Calculated properties

Q: What does DFT-r2SCAN give for an In atom (neighbours O at 2.12, 2.13, 2.17, 2.17, 2.19 and 2.61 Å; nearest metal Ga at 3.04 Å; 4.5 Å from the defect) at an O vacancy with one H 2.0 Å away (charge 0; as H on metal; the missing O was bonded to 1 In, 1 Ga and 1 Zn; the metals nearest to the vacant site are Ga at 1.7 Å, In at 2.3 Å, Zn at 2.6 Å, Zn at 2.9 Å and Ga at 3.4 Å) in amorphous multicomponent oxide with In, Ga and Zn cations in a mole ratio of 2:1:1 (remark: a learned potential made the glass; this form is never the stable one in HSE06)?
A: The integrated s spin density within the atom's PAW sphere is 0.001 electrons, the p-projected spin density integrated over the atomic PAW sphere is 0.000 electrons and the d spin density integrated over the atom's PAW sphere is 0.000 electrons.

Q: What does ωB97X-D3(BJ) give for gaseous Fe(C2Me2)(CO)4⁺ (doublet, cation of: (2-butyne)tetracarbonyliron)?
A: The shortest central atom–ligand distance d(Fe–C) is 1.868 Å, the longest Fe–C distance from the central atom to a ligand is 2.362 Å, the smallest C–Fe–C bond angle is 91 deg, the largest ∠C–Fe–C is 172 deg, the smallest C-Fe-C2Me2 angle is 87 degrees and the largest C-Fe-C2Me2 angle is 157 degrees.

Q: What does transition-state theory with Eckart tunneling on ωB97M-V//ωB97X-D3(BJ) give for the gas-phase abstraction reaction of Nb(CH<sub>3</sub>O)<sub>5</sub> with NH<sub>2</sub> to give Nb(CH<sub>3</sub>O)<sub>4</sub>(HCHO) and NH<sub>3</sub> (remark: not checked against measurements; overstated, as the saddle lies below the reactants)?
A: The decadic logarithm of the reaction rate constant in cm³ per molecule per second at 100 °C in the high-pressure limit is -12.2, the decadic logarithm of the reaction rate constant in cm³ per molecule per second at 200 °C in the high-pressure limit is -12.6, the decadic logarithm of the reaction rate constant in cm³ per molecule per second at 300 °C in the high-pressure limit is -12.8 and the decadic logarithm of the reaction rate constant in cm³ per molecule per second at 400 °C in the high-pressure limit is -12.9.

Q: What does DFT-r2SCAN give for an In atom (bonded to 4 O; 3.67 Å from the defect) at an O vacancy with one H 2.5 Å away (charge -1; as H on metal; the missing O was bonded to 4 In; the metals nearest to the vacant site are In at 1.6 Å, In at 1.9 Å, In at 2.4 Å, In at 2.6 Å and Zn at 3.6 Å) in amorphous oxide of In and Zn in the atomic ratio 2:1 (remark: not checked against measurements; a learned potential made the glass; it may ionize in a larger cell; metals trap two of the electrons, and in HSE06 such forms are almost never as stable as charge +1; without the cell's charged background, about 0.2 eV higher per unit of positive charge; with the core hole its sign may differ)?
A: The In 1s XPS binding energy shift (initial-state approximation) referenced to the mean of all In sites in the defect-free film is 0.59 eV and the In 1s binding energy shift in the initial-state approximation, relative to the same atom without the defect is 0.21 eV.

Q: What does PBEsol on r²SCAN geometries give for osmium diffusion via vacancies in niobium disilicide in P6<sub>2</sub>22 (substituting for Nb, as a complex with a vacant Nb site) (remark: not checked against measurements; an upper bound; activation energies built on it missed their lab check)?
A: The migration barrier E<sub>m</sub> (∥ [001]) is 5.25 eV, the upper bound on the 3D migration barrier is 5.55 eV and the maximum saddle-point energy of the dopant-moving jumps, with the lowest dopant–vacancy pair as zero is 4.73 eV.

Q: What does RPBE on rescaled r²SCAN geometries give for He trapped at a vacancy of N in MoN in Pnma (He next to 4 Mo and 3 N, including the vacancy's formation, He taken from He gas, removed N referred to the pure element) (remark: not checked against measurements; the defect's cell may have distorted, which slightly raises its energy)?
A: The solution energy E<sub>sol</sub> excluding zero-point energy is 5.13 eV and the energy of dissolution (r2SCAN ZPVE included) is 5.23 eV.

Task: estimate the PBEsol on rescaled r²SCAN geometries result for an unsupported nanowire of diameter 0.45 nm with its axis along [100], made of ditantalum silicide in I4/mcm (6 atoms per unit cell, composition Ta<sub>4</sub>Si<sub>2</sub>) (remark: this method missed its lab check on elements' work functions).
Answer: electron work function 3.93 eV

Q: What does B3LYP-D4/C-PCM give for the first transition structure for solution-phase (water) oxidation of the Si–Ge linkage of Si(OH)<sub>2</sub>F–GeH<sub>3</sub>, a cluster model of SiGe, by H<sub>2</sub>O<sub>2</sub> (3 further explicit waters, etchant at 1 mol/L, multistep oxidation; at this point: Si-O forms and H transfer)?
A: The internuclear distance of the scissile Si–Ge bond to the leaving group is 2.396 Å, the magnitude of the imaginary frequency ν‡ is 462 1/cm, the length of the partially formed Si-O bond is 1.990 Å and the angle θ between the incipient bond and the bond to the leaving group (LG) is 86 deg.

Task: estimate the r²SCAN+rVV10 on rescaled r²SCAN geometries result for one Cl atom captured by the Ti monovacancy in Ti<sub>2</sub>CN in I4<sub>1</sub>/amd (Cl next to 5 Ti and 4 C and 5 N, host C displaced off the lattice sites, including the vacancy's formation, Cl taken from HCl with release of H2, removed Ti referred to the pure element) (remark: not checked against measurements).
Answer: solution energy E<sub>sol</sub> excluding zero-point energy 7.53 eV and energy of dissolution (r2SCAN ZPVE included) 7.54 eV

Task: estimate the DD-PBE0 on HSE06 geometries result for the complex formed by a gallium substitutional on magnesium and a boron substitutional on magnesium (GaMg–BMg) in magnesia (charge +1, spin 1/2, about Cs symmetry, nucleus: O with 1 Ga at 1.96 Å and 4 Mg at 1.99 to 2.12 Å, 2.76 Å from the atom with the most spin, mean of 2 alike) (remark: this charge is never the stable one).
Answer: ¹⁷O hyperfine coupling (A<sub>xx</sub> + A<sub>yy</sub> + A<sub>zz</sub>)/3 -44.5 MHz, ¹⁷O anisotropic HFCC A<sub>aniso</sub> (A∥ = A<sub>iso</sub> + 2A_aniso) -4.66 MHz, e²qQ/h for ¹⁷O -3.79 MHz and site spin magnetisation (Voronoi-cell integration) 0.042 electrons

Task: estimate the RPBE//r²SCAN+rVV10 result for the reaction HCl(g) → HCl(surface, split or whole) on initially clean monoclinic HfO<sub>2</sub>(-111) with 6.9 HCl per nm² adsorbed (1.31 nm² supercell) (remark: not checked against measurements; a rebuilt layer, which a real surface needn't reach).
Answer: average ΔE of reaction over the coverage range from 5.3 per nm² to the present coverage 0.19 eV

Q: What does optB86b-vdW on r²SCAN geometries give for solute Mn atoms in osmium in P6<sub>3</sub>/mmc (remark: the same calculation in r2SCAN missed its lab check on differences between solutes)?
A: The equilibrium activation energy for diffusion by the vacancy mechanism, relative to its most stable site is 6.17 eV.

Q: What does DFT-r2SCAN give for an O atom (bonded to 2 Ga and 2 Zn; 3.00 Å from the defect) at an O vacancy with one H 2.0 Å away (charge -1; as H on metal; the missing O was bonded to 1 In and 2 Ga; the metals nearest to the vacant site are In at 1.5 Å, Ga at 2.0 Å, Ga at 2.6 Å, Zn at 3.3 Å and Ga at 3.4 Å) in amorphous multicomponent oxide with In, Ga and Zn cations in a mole ratio of 2:3:1 (remark: not checked against measurements; a learned potential made the glass; it may ionize in a larger cell; metals trap two of the electrons, and in HSE06 such forms are almost never as stable as charge +1; without the cell's charged background, about 0.2 eV higher per unit of positive charge; with the core hole its sign may differ)?
A: The O 1s XPS binding energy shift (initial-state approximation) referenced to the mean of all O sites in the defect-free film is 0.10 eV and the O 1s binding energy shift in the initial-state approximation, relative to the same atom without the defect is 0.00 eV.

Task: estimate the DFT-r2SCAN result for interstitial H next to interstitial H in HfZrO4 in Pc (polar orthorhombic phase, Hf and Zr in alternate (001) planes, charge -2, C1 symmetry, local vibrational mode: the 5th highest of 6, shared by the defect's H and H).
Answer: proportion of the vibrational mode's kinetic energy carried by the defect H with the larger separation from its closest Zr 0.70 and mode kinetic energy fraction on the defect H with the shorter nearest-neighbor H–Zr distance 0.26

Q: What does PBEsol on HSE06 geometries give for the complex formed by a silicon substitutional on aluminum and a calcium substitutional on aluminum (SiAl–CaAl) in sapphire (aluminium oxide) (charge +1, spin 1/2, about C1 symmetry, nucleus: Al with 6 O at 1.85 to 1.99 Å, 1.87 Å from the atom with the most spin) (remark: the isotropic part lacks core polarization)?
A: The ²⁷Al Fermi contact coupling A<sub>iso</sub> is -9.92 MHz and the ²⁷Al anisotropic hyperfine constant b (A∥ = a + 2b) is 0.61 MHz.

Q: What does PBEsol on HSE06 geometries give for an oxygen–germanium divacancy (VO–VGe) in hexagonal germanium oxide (charge +1, spin 1/2, about C1 symmetry, nucleus: Ge with 4 O at 1.74 to 1.75 Å, 4.42 Å from the atom with the most spin)?
A: The C<sub>Q</sub>(⁷³Ge) is 5.86 MHz and the site spin magnetisation (Voronoi-cell integration) is 0.000 electrons.

Q: What does DFT-r2SCAN give for a lithium substitutional on silicon (LiSi) in iridium monosilicide in Pnma?
A: The QTAIM atomic charge q(Li) is 0.84 e, the Li magnetic moment is 0 μ_B, the Ω<sub>rel</sub> is -0.7 Å³, the d<sub>min</sub>(Li-Ir) is 2.49 Å and the d<sub>min</sub>(Li-Si) is 2.65 Å.

Q: What does HSE06+D3(BJ) give for an O vacancy near the interface of amorphous Al2O3 on monolayer MoS2 (1.5 Å into the amorphous Al2O3 from interface 1, at a site bonded to 3 Al) (remark: one site in one model; one charge is only metastable; includes a wider rearrangement of the stack; not converged with the cell's size; a charge may be bound only by the small cell; a lower structure may be missing; this method missed its lab check; includes rebonding)?
A: The unrelaxed +1 → +2 transition level above the valence band of monolayer MoS<sub>2</sub> is 1.24 eV, the Franck-Condon shift in the final state of the +1 → +2 charge transition is 2.25 eV and the offset ΔQ of the potential energy minima in the configuration coordinate diagram, +2/+1 is 10.4 amu^½ Å.

Task: estimate the DFT-r2SCAN result for an O atom (neighbours In at 2.05 Å (which has 6 O), In at 2.05 Å (6 O), In at 2.11 Å (6 O)) in amorphous In-Ga-Zn oxide (In:Ga:Zn = 3:1:1) (defect-free, quenched sample 7) (remark: not checked against measurements; a learned potential made the glass).
Answer: O 1s XPS binding energy shift (initial-state approximation) referenced to the mean of all O sites in the defect-free film -0.19 eV

Q: What does HISS + transition-state theory with r²SCAN prefactors give for low-density amorphous InGaZnO<sub>4</sub> (mass density 4.75 g/cm³) containing an H_i defect (N = 168 atoms, sample 7) (remark: a learned potential made the glass; the activation energy is too high, to judge by measurements)?
A: The log₁₀(D / cm² s⁻¹) at 100 °C for E<sub>F</sub> = E<sub>CBM</sub>, including trapping at q = -1 is -26.5, the log₁₀(D / cm² s⁻¹) at 200 °C for E<sub>F</sub> = E<sub>CBM</sub>, including trapping at q = -1 is -21.3, the log₁₀(D / cm² s⁻¹) at 300 °C for E<sub>F</sub> = E<sub>CBM</sub>, including trapping at q = -1 is -17.9 and the log₁₀(D / cm² s⁻¹) at 400 °C for E<sub>F</sub> = E<sub>CBM</sub>, including trapping at q = -1 is -15.5.

Q: What does ωB97X-D3(BJ) give for the gas-phase ligand exchange Cu(dmap)2 + SiH2Cl2 → CuH(dmap) + SiHCl2OCH(CH2N(CH3)2)(CH3) (dmap: 1-dimethylamino-2-propoxide)?
A: The transition-state entropy at 298 K and 1 bar (relative to the separated reactants, doublet path, step 1 of 2) is -208.8 J/(mol K) and the zero-point contribution to the transition-state enthalpy (relative to the separated reactants, doublet path, step 1 of 2) is 11.9 kJ/mol.

Q: What does r²SCAN+rVV10 give for HfO<sub>2</sub> in the antipolar Pbca structure, dual-substituted on the cation sublattice with 6.25% Sc and 3.12% W (cell and ions relaxed to zero stress, single Hf<sub>29</sub>Sc<sub>2</sub>WO<sub>64</sub> SQS cell)?
A: The average Bader charge per Sc atom is 2.14 e, the average Bader charge per Hf atom is 2.73 e, the average Bader charge per W atom is 3.15 e and the average Bader charge per O atom is -1.35 e.

Q: What does G0W0@ωB97X-D3(BJ)//ωB97X-D3(BJ) give for gaseous AlMe2Ph (name: dimethyl(phenyl)aluminium) (remark: not checked against measurements)?
A: The IE of occupied level 14, numbered from the top with degenerate levels merged is 21.8 eV, the IE of occupied level 15, numbered from the top with degenerate levels merged is 23.2 eV and the IE of occupied level 16, numbered from the top with degenerate levels merged is 26.1 eV.

Task: estimate the r²SCAN+rVV10 result for rock-salt BaO with 1 Ca for Ba in 16 formula units (stress-free, space group R3m, pseudocubic axes a ≤ b ≤ c) (remark: this method missed its lab check; the cell is polar, so this may be a frozen ferroelectric's response).
Answer: polar soft-mode frequency ω<sub>SM</sub> along a 38 1/cm, soft-mode frequency (E ∥ b) 38 1/cm, soft phonon frequency for polarization along c 38 1/cm, Δε<sub>soft</sub>/ε<sub>ion</sub> along a 0.40, soft-mode fraction of the ionic dielectric constant along b 0.40 and soft-mode fraction of the ionic dielectric tensor component ε<sub>ion</sub>,cc 0.40

Task: estimate the DFT-r2SCAN result for K migration by the vacancy mechanism in RhAl in Pm-3m (on Rh's site, paired with a vacancy of Rh).
Answer: Bader charge of K in the lowest-energy configuration 0.42 e, magnetic moment of the potassium atom in the minimum-energy configuration 0 μ_B, ground-state relaxation volume 10.2 Å³, shortest K-Al distance in the lowest-energy state 2.70 Å and shortest K-Rh distance in the lowest-energy state 2.95 Å

Task: estimate the DFT-r2SCAN result for cadmium diffusion via vacancies in purple gold in Fm-3m (substituting for Al, as a complex with a vacant Al site).
Answer: Bader charge of Cd in the lowest-energy configuration 0.31 e, magnetic moment of the cadmium atom in the minimum-energy configuration 0 μ_B, ground-state relaxation volume 5.1 Å³, shortest Cd-Au distance in the lowest-energy state 2.73 Å and shortest Cd-Al distance in the lowest-energy state 3.02 Å

Task: estimate the HISS result for Mn on B's site in BN in F-43m (net spin 1 μB at charge +1 and 2 μB at charge 0, in a metastable form at charge 0) (remark: a lower electronic state was found; such values missed their lab check).
Answer: Franck–Condon relaxation energy in charge state +1 after a vertical transition from charge state 0 0.68 eV, dimensionless Huang–Rhys coupling constant S for the defect relaxing in charge state +1 from its charge 0 geometry 9.3, accepting-mode phonon energy ħΩ for charge state +1, along the +1/0 configuration coordinate 64 meV, Franck–Condon relaxation energy in charge state 0 after a vertical transition from charge state +1 0.68 eV, dimensionless Huang–Rhys coupling constant S for the defect relaxing in charge state 0 from its charge +1 geometry 9.0 and accepting-mode phonon energy ħΩ for charge state 0, along the +1/0 configuration coordinate 66 meV

Q: What does r²SCAN with HSE06 band edges give for interstitial Pd in Zn2SnO4 in P4122 (remark: a further charge may be stable; a lower state may be missing)?
A: The upper limit of the stable charge-state range is 4 e and the minimum stable charge q<sub>min</sub> is 0.00 e.

Q: What does DFT-PBEsol give for diffusion of the Si vacancy along the Σ3 (112)[1-10] symmetric tilt grain boundary in fluorite CoSi2 (remark: not checked against measurements)?
A: The defect segregation energy with respect to bulk CoSi<sub>2</sub> (negative = bound) is -0.81 eV.

Task: estimate the DFT-r2SCAN result for W migration along the hcp Ru (10-11)[1-210] symmetric tilt GB (remark: this method missed its lab check).
Answer: energy penalty for substitutional occupancy by W relative to its most stable state there 0.00 eV and relative energy of the substitutional W–vacancy pair on Ru sites, referenced to the most stable W state there 2.00 eV

Task: estimate the LAK on r²SCAN geometries result for an O atom (bonded to 2 Ga and 2 Zn; 3.37 Å from the defect) at an O vacancy (charge +2; the missing O was bonded to 2 In, 1 Ga and 1 Zn; nearest metals In at 1.9 Å, Ga at 2.0 Å, In at 2.6 Å, In at 2.9 Å and Zn at 3.2 Å) in amorphous In-Ga-Zn oxide (In:Ga:Zn = 3:1:2) (remark: such values missed their lab check; a learned potential made the glass; includes a lasting rearrangement of the glass).
Answer: electric quadrupole coupling constant C_Q of the O-17 nucleus -3.07 MHz

Q: What does DD-r²SCAN give for a sulfur-vacancy complex (VC–SC) in diamond (carbon) (minimum-energy configuration at every charge state)?
A: The defect relaxation volume for q = 0 is 1.1 Å³, the dE_f/dε for biaxial strain in the (001) plane, tension positive, q = 0 is -56 meV/%, the lowest slope of formation energy vs. tensile strain among defect orientations, uniaxial stress along [110], charge 0 is -195 meV/% and the rate of change of the formation energy with uniaxial-stress tensile strain along [110], q = 0, highest value over orientations is 140 meV/%.